Calculated properties

rhombohedral BaTlSBr in R3m, no. 160
functional: r2SCAN+rVV10
effective mass of electrons in the (001) plane: 0.70 m0
effective electron mass in the c direction: 0.84 m0

hexagonal Zr3Te4 in P6_3/m, no. 176
functional: r2SCAN+rVV10
Zr 4d PDOS at E_F (states/eV/Zr atom): 0.56
Te 5s PDOS at E_F (states/eV/Te atom): 0.004
Te 5p PDOS at E_F (states/eV/Te atom): 0.062

triclinic CuNi2Ti3P6O24 in P1, no. 1
functional: r2SCAN+U
atomic volume: 11.9 Å³/atom

Mn2Si2O7 in C2/m
functional: r2SCAN+U
mean Bader effective charge Q_B of Mn: 1.90 e
mean Bader effective charge Q_B of Si: 3.34 e
mean Bader effective charge Q_B of O: -1.50 e

triclinic Pt2Rh4Ta in P1, no. 1
functional: r2SCAN
calculated electronic band gap E_g with SOC included: 0.00 eV

triclinic GaInZnTe3S in P1, no. 1
functional: r2SCAN+rVV10
number of 3p electrons per sulfur atom in filled states: 4.8
centre of gravity of the occupied S 3p states with respect to the top of the valence band: -3.05 eV

orthorhombic SnScCuS4 in Imma, no. 74
functional: r2SCAN
stiffness coefficient c44: 48.1 GPa
stiffness coefficient c55: 40.8 GPa
stiffness coefficient c66: 26.1 GPa

monoclinic Al4GeO8 in C2/m, no. 12
functional: r2SCAN
stiffness coefficient c44: 102 GPa
stiffness coefficient c55: 97.4 GPa
stiffness coefficient c66: 134 GPa
stiffness coefficient c15: -28.1 GPa
stiffness coefficient c25: -14.2 GPa
stiffness coefficient c35: -23.1 GPa

La2Pd5Ga in I4mm
functional: r2SCAN
electric field gradient V_zz at La: 8.32 ×10²¹ V/m²
η of the EFG at La: 0.10
La quadrupolar coupling constant C_Q (absolute value): 41.5 MHz
highest La NQR frequency: 8.88 MHz
electric field gradient V_zz at Ga: 11.9 ×10²¹ V/m²
η of the EFG at Ga: 0.00

orthorhombic BiPt6Pd5 in Immm, no. 71
functional: r2SCAN
d_NN(Pd–Pt): 2.74 Å
distance between nearest platinum atoms: 2.75 Å
d_NN(Pd–Bi): 2.78 Å

monoclinic ZnAu2Sr2 in C2/m, no. 12
functional: r2SCAN
volume-normalised absorption cross-section of a small spherical particle in water over 400–700 nm: 30 μm²/μm³
volume-normalised absorption cross-section of a small spherical particle in water over 700–1350 nm: 6.0 μm²/μm³

monoclinic MgCuGe2O6 in C2/c, no. 15
functional: r2SCAN
stiffness coefficient c44: 77.4 GPa
stiffness coefficient c55: 48.1 GPa
stiffness coefficient c66: 20.4 GPa
stiffness coefficient c15: 39.8 GPa
stiffness coefficient c25: 24.9 GPa
stiffness coefficient c35: 28.8 GPa